{"formula": "Cd₂Pb₂STe₃", "sg": "P3m1", "xc": "DFT (r2SCAN)", "formation energy per atom [eV/atom]": -0.48}
{"formula": "LaIr₂Al₂B", "sg": "P4/mmm", "xc": "vdW-DF", "formation energy per atom [eV/atom]": -0.72}
{"formula": "K₂PdS₃", "sg": "C2/m", "xc": "r2SCAN+rVV10", "formation energy per atom [eV/atom]": -0.80}
{"formula": "SrGaSb", "sg": "P3m1", "xc": "BEEF-vdW", "formation energy per atom [eV/atom]": -0.63}
{"formula": "In₂PtAg", "sg": "P4/mmm", "xc": "DFT (r2SCAN)", "formation energy per atom [eV/atom]": -0.21}
{"formula": "Li₂BeZnSb₂", "sg": "P4̄m2", "xc": "DFT (PBEsol)", "formation energy per atom [eV/atom]": -0.24}
{"formula": "Mg₂Ni₃In", "sg": "R3̄m", "xc": "DFT (PBEsol)", "formation energy per atom [eV/atom]": -0.16}
{"formula": "Cd₂In₂O₅", "sg": "R3m", "xc": "SCAN+rVV10", "remark": "doubtful: it includes the strain energy of another functional's geometry", "formation energy per atom [eV/atom]": -1.54}
{"formula": "WRuPtPd", "sg": "Pmmm", "xc": "SCAN", "remark": "doubtful: it includes the strain energy of another functional's geometry", "formation energy per atom [eV/atom]": -0.08}
{"formula": "LuGaSe₂", "sg": "R3̄m", "xc": "DFT (PBEsol)", "formation energy per atom [eV/atom]": -1.18}
{"formula": "Sn₃VS₇Te", "sg": "P3m1", "xc": "HSE06+D3(BJ)", "remark": "doubtful: it includes the strain energy of another functional's geometry", "formation energy per atom [eV/atom]": -0.61}
{"formula": "Ca3SSe2", "sg": "P-3m1", "xc": "DFT (r2SCAN)", "formation energy per atom [eV/atom]": -2.36}
{"formula": "Hf₂N", "sg": "R3̄m", "xc": "DFT (r2SCAN)", "formation energy per atom [eV/atom]": -1.33}
{"formula": "Ti₃Fe", "sg": "Immm", "xc": "PET-OMat-S (machine-learned potential)", "formation energy per atom [eV/atom]": -0.21}
{"formula": "Ti₄RuPd", "sg": "P4/mmm", "xc": "MS-PBEl", "formation energy per atom [eV/atom]": -0.53}
{"formula": "Ca2Al2Se5", "sg": "P-3m1", "xc": "rVV10", "formation energy per atom [eV/atom]": -1.33}
{"formula": "Ti₂MoSi₆", "sg": "C222", "xc": "DFT (LDA)", "formation energy per atom [eV/atom]": -0.65}
{"formula": "Be₂HgZnTe₄", "sg": "P3m1", "xc": "DFT (PBEsol)", "formation energy per atom [eV/atom]": -0.24}
{"formula": "Ca₆SeTe₅", "sg": "C2/m", "xc": "PET-OMAD-S (machine-learned potential)", "formation energy per atom [eV/atom]": -1.72}
{"formula": "Sr5AsP7", "sg": "Cm", "xc": "PET-OMAD-S (machine-learned potential)", "formation energy per atom [eV/atom]": -0.90}
{"formula": "In₃GaSb₄", "sg": "I4̄2m", "xc": "hybrid DFT (HSE06)", "formation energy per atom [eV/atom]": -0.23}
{"formula": "Mg3Zr", "sg": "Cmmm", "xc": "hybrid DFT (HSE06)", "remark": "doubtful: it includes the strain energy of another functional's geometry", "formation energy per atom [eV/atom]": 0.08}
{"formula": "Cd₃MgO₄", "sg": "Pmmm", "xc": "hybrid DFT (HSE06)", "formation energy per atom [eV/atom]": -1.43}
{"formula": "Al₃NPAs", "sg": "P3m1", "xc": "PET-OMAD-S (machine-learned potential)", "formation energy per atom [eV/atom]": -0.50}
{"formula": "Hf₂MoPd", "sg": "P4/mmm", "xc": "DFT (PBEsol)", "formation energy per atom [eV/atom]": -0.45}
{"formula": "La₂C₂N₄IBr", "sg": "Pm", "xc": "DFT (PBEsol)", "formation energy per atom [eV/atom]": -1.14}
{"formula": "Sc₄InC₂S", "sg": "P6̄m2", "xc": "LAK", "formation energy per atom [eV/atom]": -1.07}
{"formula": "Ca₄TeSF₄", "sg": "C2/m", "xc": "MS1", "remark": "doubtful: it includes the strain energy of another functional's geometry", "formation energy per atom [eV/atom]": -3.09}
{"formula": "beta-RbCuC₂", "xc": "SCAN", "formation energy per atom [eV/atom]": 0.20}
{"formula": "Ti4RhPd", "sg": "P4/mmm", "xc": "DFT (PBEsol)", "formation energy per atom [eV/atom]": -0.55}
{"formula": "PbHgSn2Se4", "sg": "Pmmm", "xc": "DFT (PBEsol)", "formation energy per atom [eV/atom]": -0.38}
{"formula": "Sc2Se3", "sg": "R-3m", "xc": "rev-vdW-DF2", "formation energy per atom [eV/atom]": -1.70}